Simulation summary

HSE run on ferroelectric LiNbO3 (R3c), Ce on Li's site (remark: this charge state isn't settled) finished: nearest-neighbour Ce–O distance, charge state +4 = 2.12 Å, magnitude of the Ce displacement from its lattice site for defect charge +4 = 0.45 Å, nearest-neighbour Ce–O distance, charge state +3 = 2.14 Å, magnitude of the Ce displacement from its lattice site for defect charge +3 = 0.42 Å, nearest-neighbour Ce–O distance, charge state +2 = 2.24 Å, magnitude of the Ce displacement from its lattice site for defect charge +2 = 0.52 Å